Calculated properties

compound  space group  case  method  remark  result
orthorhombic Ti6MoCo5  Immm, no. 71  -  r²SCAN  -  ratio of the second-greatest to the greatest of the three principal plasma energies 0.97; share of sunlight that a flat surface absorbs 44 %; transmittance of daylight through a film 10 nm thick 15 %; plasmonic quality −ε1/ε2 at 633 nm 0.00; reflectance at 633 nm 54 %; contrast of the reflectance between polarisations at 633 nm 1 points
Mg2CoNb2O8  C2/c  -  HSE06  -  calculated least direct gap 3.96 eV; calculated band gap with spin-orbit coupling 3.85 eV
tetragonal Cu4TiS4  I-42m, no. 121  -  r²SCAN  -  magnetic moment 0.00 μB/atom
triclinic P4O7S(10-1) slab  P-1, no. 2  -  r²SCAN+rVV10  -  surface energy 0.13 J/m2
monoclinic ZrCo3Si2  C2/m, no. 12  -  r²SCAN  -  bulk modulus 180 GPa
monoclinic YAl3N4  Cm, no. 8  -  HSE06  -  calculated least direct gap 4.29 eV; calculated band gap with spin-orbit coupling 3.72 eV; density 3.86 g/cm³; energy above competing phases 273 meV/atom
Ti3Mn  Immm  (013) surface, no spin  r²SCAN  -  work function 3.81 eV
orthorhombic CaPdGa  Pnma, no. 62  -  r²SCAN  -  magnetic moment 0.00 μB/atom
perovskite CaTcO3(010) slab  -  -  r²SCAN  -  surface energy 1.47 J/m2
cubic BaCd  Pm-3m, no. 221  -  r²SCAN  -  shear modulus 14 GPa; Young's modulus 34 GPa
hexagonal Mg2ZnBN3  P63/mmc, no. 194  -  HSE06  -  calculated least direct gap 2.08 eV
MgBeSn2As4  I-4  -  r²SCAN+rVV10  -  density 4.82 g/cm³; energy above competing phases 23 meV/atom; cohesive energy 3.41 eV/atom
monoclinic MgBe2S3(101) slab  Cc, no. 9  -  r²SCAN  -  surface energy 0.60 J/m2
monoclinic Mg8In  C2/m, no. 12  spin-orbit: if heavy  linear response in r²SCAN  -  electron-phonon coupling λ 0.29
rhombohedral Bi3AsTe6  R3m, no. 160  -  r²SCAN  -  density 7.03 g/cm³; energy above competing phases 25 meV/atom; cohesive energy 2.51 eV/atom
orthorhombic Rb2SiP2  Ibam, no. 72  -  r²SCAN+rVV10  -  magnetic moment 0.00 μB/atom
Tl2BeSnTe4  I-42m  wavelength: 530, thickness: 500, diameter: 5, bias: 0, gap: HSE06, bands: semilocal, shift: 0.33  HSE06, with r²SCAN's spin-orbit correction and a shift set by hand  with an input set by hand  calculated band gap in the photodiode 1.10 eV
BaCrN2  Cmce  -  r²SCAN  -  bulk modulus 89 GPa
Ni7PdGe8  P-1  -  r²SCAN  -  density 8.34 g/cm³; energy above competing phases 13 meV/atom; cohesive energy 4.50 eV/atom; states at Fermi level 0.30 per eV per atom
ScNbP  Pnma  -  r²SCAN, harmonic  -  lowest optical phonon at Γ (negative if imaginary) by r2SCAN 131 cm⁻¹; highest phonon at Γ without the LO shift by r2SCAN 379 cm⁻¹; lowest phonon among the waves that double the cell (negative if imaginary) by r2SCAN 74 cm⁻¹; most imaginary phonon (negative, or 0 if there is none) by r2SCAN 0 cm⁻¹; top of the phonon spectrum by r2SCAN 379 cm⁻¹; mean phonon frequency by r2SCAN 241 cm⁻¹
triclinic AgCoF6  P-1, no. 2  -  r²SCAN  -  magnetic moment 0.25 μB/atom
trigonal Ti3TcRh2  P-3m1, no. 164  -  r²SCAN  -  bulk modulus 213 GPa
orthorhombic MnCoB(001) slab  Fmmm, no. 69  -  r²SCAN  -  surface energy 2.66 J/m2
tetragonal K2Zn6O7  P42/mnm, no. 136  -  r²SCANh  -  formation energy -1.62 eV/atom